{"compound": "NiH(tmeda)Cl adsorbed on Ni(111)", "system": "tmeda: tetramethylethylenediamine", "method": "RPBE//rev-vdW-DF2", "remark": "the same calculation in rev-vdW-DF2 missed its lab check; some starts fell apart, so it may be short-lived", "formation energy (against Ni(s), CH4(g), NH3(g), HCl(g) and H2(g)) [eV]": 6.19}
{"compound": "an O vacancy near the interface of monoclinic HfO2(001) on amorphous SiO2", "system": "1.9 Å into the amorphous SiO2 from interface 2, at a site bonded to 2 Si, Fermi level at the VBM of monoclinic HfO2, against O2 molecules", "method": "HISS", "remark": "one site in one model; a nearby site is lower; a lower state of another sort isn't counted; not checked against measurements", "formation energy (charge +2) [eV]": -0.73}